At the DFT (PBE) level, a neutral Fe-site vacancy in rhombohedral bismuth ferrite (space group R3c, #161) (30 atoms/cell) shows a net spin magnetic moment per cell of 0.000 μB and a max. atomic spin moment ms of 3.549 μB.
According to revTPSS, the (110) zinc-blende Si0.5Ge0.5 surface (space group F-43m, #216) (H-terminated 5.9 Å slab) (remark: doubtful: it includes the strain energy of another functional's geometry) has an E_surf with the bulk solid and H2 molecules as reference states of 0.242 J/m².
According to r2SCAN+D3(BJ), a 2D slab of 1T-hafnium diselenide (1 ML) has an EA of 4.91 eV.
According to MS2, rhombohedral ordered LuAl0.25Ga0.75O3 (space group R3, #146) (remark: doubtful: it includes the strain energy of another functional's geometry) has an energy of mixing ΔE_mix (reference states: LuAlO3 and LuGaO3, both in space group R32) of -0.792 meV/atom.
According to DFT (PBEsol), Cd8Zn4Se3S5Te4 (space group P1) has a conduction-band effective mass of 0.09 m_0.
At the DFT (PBEsol) level, the (001) orthorhombic Mg2ZnO3 surface (space group Immm, #71) (9.1-Å-thick slab) shows an ionization energy of 4.42 eV.
At the PBE+D3(BJ) level, monoclinic VSn4S5Se5 (space group Cm, #8) shows a formation energy from the elements of -0.47 eV per atom.
At the TPSS level, the (001) surface of RuIn3 (space group P42/mnm) (10.8 Å film) (remark: doubtful: it includes the strain energy of another functional's geometry) shows a surface energy σ of 1.40 J/m².
According to DFT (PBE), the (010) m-zirconia surface (10.4-Å-thick slab) has an ionization energy of 3.61 eV.
In experiments on Ga2O3 (C2/m), the smallest direct gap is 4.9 eV (β, ARPES). At the PBE0@PBE level, β-gallium oxide shows a theoretical lowest direct band-gap energy E_dir of 4.384 eV.
According to DFT (PBE), the (001) surface of GeSi3 (space group P2/m) (13.5 Å film, hydrogen-capped) has an ionization energy of 4.44 eV.
According to DFT (PBE), a neutral Pd-site vacancy (next to 3 Al and 6 Y) in trigonal YPdAl (space group P31m, #157) (27-atom supercell, elemental reference states) (remark: doubtful: it includes the strain energy of another functional's geometry) has an E_form of 2.19 eV.
At the LAK level, a neutral N-site vacancy (site 1 of 4) in orthorhombic Sc4AlInN6 (space group Cmmm, #65) (24-atom supercell, elemental reference states) (remark: doubtful: it includes the strain energy of another functional's geometry) shows an E_form of 2.66 eV.
According to PBE+rVV10L, 1T-TiSe2 (space group P-3m1) (remark: doubtful: it includes the strain energy of another functional's geometry) has a formation energy from the elements of -1.12 eV per atom.
At the DFT (r2SCAN) level, Ge substituting for Al in YAlO3 (space group R32) (1 in 8) shows a lattice parameter a of 5.394 angstrom, a c lattice constant of 13.76 angstrom, a mean dopant–neighbour distance over the 6 closest atoms of 2.119 angstrom and a relative change in volume per atom of 1.628 %.
At the DFT (r2SCAN) level, the (11-20) surface of KNO3 (space group R3m) (8.3 Å film) shows an EA of 2.82 eV.